First-principles data

Compound, Case, Method, Remark, Result
"(101̄0) surface of GaN, capped with one F per top-layer Ga and one H per top-layer N, after removal of 4.1 N per nm² with 3 F put in place of each", A = 0.99 nm² per surface cell, r2SCAN+rVV10, -, "mean net atomic charge (Bader) before modification, surface Ga that gains 2 added F neighbors 1.75 e; mean atoms-in-molecules (AIM) Bader charge after the modification for surface Ga having 2 added F in its coordination shell 1.88 e; avg. Ga-N back bond length, surface before modification, intact bonds, surface Ga with 2 added F 1.942 Å; ⟨d(Ga–N)⟩ of the intact back bonds after modification for surface Ga bonded to 2 of the added F atoms 1.927 Å"
"a rearranged form of bare β-Si3N4(0001), after adsorbing 2.7 H per nm²", 1.50 nm² cell, r2SCAN+rVV10, -, "mean net atomic charge (Bader) before modification, surface Si that gains 1 added H neighbors 3.05 e; mean atoms-in-molecules (AIM) Bader charge after the modification for surface Si having 1 added H in its coordination shell 3.09 e; avg. Si-N back bond length, surface before modification, intact bonds, surface Si with 1 added H 1.696 Å; ⟨d(Si–N)⟩ of the intact back bonds after modification for surface Si bonded to 1 of the added H atoms 1.775 Å"
"initially bare Pd(111), after adsorbing 5.1 Cl per nm²", 0.79 nm² cell, r2SCAN+rVV10, its electronic state is in doubt; r2SCAN+rVV10's magnetism here may be an artefact, "mean net atomic charge (Bader) before modification, surface Pd that gains 1 added Cl neighbors -0.04 e; mean atoms-in-molecules (AIM) Bader charge after the modification for surface Pd having 1 added Cl in its coordination shell 0.12 e; average backbond length to Pd before the modification for surface Pd bound to 1 of the added Cl (intact backbonds only) 2.754 Å; dbb(Pd–Pd), mean over intact back bonds, after modification, surface Pd bonded to 1 added Cl 2.751 Å"
"O-adsorbed Ir(111) (θ = 11.8 O/nm², initially adsorbate-free surface)", A = 0.76 nm² per surface cell, r2SCAN+rVV10, "a rebuilt layer, which a real surface needn't reach", "mean net atomic charge (Bader) before modification, surface Ir that gains 2 added O neighbors -0.07 e; mean atoms-in-molecules (AIM) Bader charge after the modification for surface Ir having 2 added O in its coordination shell 0.54 e; average backbond length to Ir before the modification for surface Ir bound to 2 of the added O (intact backbonds only) 2.699 Å; dbb(Ir–Ir), mean over intact back bonds, after modification, surface Ir bonded to 2 added O 2.730 Å"